DD-PBE0 on HSE06 geometries gives Sc at an interstitial site (Sc_i) in Si (charge 0, spin 3/2, about Td symmetry, nucleus: Sc with 10 Si at 2.50 to 2.79 Å, part of the defect and with the most spin) (remark: not checked against measurements; the ground state is unsure; sensitive to the k-mesh) an e²qQ/h of ⁴⁵Sc of 0.00 MHz. r2SCAN on HSE06 geometries predicts that Sc incorporated on the Hf sublattice (ScHf) in monoclinic HfO2 (charge 0, spin 1/2, about C1 symmetry, nucleus: Sc with 7 O at 2.05 to 2.33 Å, part of the defect, 2.19 Å from the atom with the most spin) (remark: not checked against measurements; a lower, rearranged state exists) has an e²qQ/h of ⁴⁵Sc of -11.2 MHz.